We ran r²SCAN+U and HSE06 on BaFeCr2O8 [C2/m] and found that its ε_∞ is 5.09, its ionic dielectric constant ε_ion is 6.73, its refractive index (RI) is 2.26, its optical anisotropy Δn is 0.868, its sub-gap reflectivity R is 0.149 and its electronic polarizability is 25.1 Å³ per formula unit.